{"formula": "orthorhombic barium orthosilicate", "sg": "Pnma", "xc": "a search for surface states (r²SCAN)", "calculated intrusion of filled surface bands into the bulk gap [eV]": 0.27}
{"formula": "C₁₈Si₁₇SnTa₃₆", "sg": "P-6m2", "xc": "DFT (PBEsol)", "ΔE_f [eV/atom]": -0.59}
{"formula": "O₂₅W₈ (210) surface", "sg": "P-4", "xc": "DFT (r2SCAN)", "surface energy γ [J/m^2]": 0.63}
{"formula": "F₃₂GeSr₃Y₈", "sg": "Pm", "xc": "r²SCAN0", "ΔE_f [eV/atom]": -4.36}
{"formula": "AlIn₂Ni₂", "sg": "P-3m1", "xc": "DFT (PBEsol)", "net magnetic moment μ [μB per atom]": 0.00}
{"formula": "B₂CsNi₂", "sg": "Pmm2", "xc": "DFT (r2SCAN)", "ΔE_f [eV/atom]": 0.08}
{"formula": "rubidium selenide", "sg": "Pnma", "xc": "DFT (r2SCAN)", "net magnetic moment μ [μB per atom]": 0.00}
{"formula": "Dion–Jacobson layered perovskite CsLaO₇Ta₂", "xc": "hybrid DFT (HSE06)", "calculated E_g [eV]": 3.83}
{"formula": "BaCuLaS₃ (100) surface", "sg": "Pnma", "xc": "DFT (r2SCAN)", "surface energy γ [J/m^2]": 0.57}
{"formula": "ZnInSnN3", "sg": "Pnnm", "xc": "DFT (r2SCAN)", "G [GPa]": 62, "E [GPa]": 164}
{"formula": "C₃Ta₂Th₂", "sg": "C2/m", "xc": "DFT (PBEsol)", "volume per atom [A^3/atom]": 15.4}
{"formula": "Cu₃GdMn₄O₁₂", "sg": "Im-3", "xc": "DFT (r2SCAN)", "remark": "the magnetic order is undecided", "net magnetic moment μ [μB per atom]": 0.15}
{"formula": "Ag₄CrSn₃Te₈", "sg": "R-3m", "xc": "DFT (r2SCAN)", "remark": "the magnetic order is undecided", "net magnetic moment μ [μB per atom]": 0.20}
{"formula": "Hf₄N₁₂TaZr₇", "sg": "C2/m", "xc": "DFT (r2SCAN)", "net magnetic moment μ [μB per atom]": 0.00}
{"formula": "Al₂Cd₂Hf₈N₅", "sg": "P3m1", "xc": "DFT (PBEsol)", "net magnetic moment μ [μB per atom]": 0.00}
{"formula": "vanadium dioxyfluoride", "sg": "Pcca", "xc": "r²SCAN+rVV10", "mass density [g/cm^3]": 3.01, "formation energy with respect to competing phases [meV atom⁻¹]": 24, "cohesive energy E_c [eV/atom]": 5.53}